Simulation summary

r2SCAN+rVV10 with HSE06 band edges gives an I4/mmm Sr4As2O (001)/R3m InSe (0001) junction a band offset VBM(Sr4As2O) − VBM(InSe) of 0.992 eV and a band offset CBM(Sr4As2O) − CBM(InSe) of 1.62 eV.

r2SCAN+rVV10 predicts that R-3m GeSb2Te4(0001) on C2/c YNbO4(010) has an ideal work of separation (W_sep) of 0.317 J/m², a shortest interfacial contact distance of 3.21 Å and an interface dipole of -0.226 eV.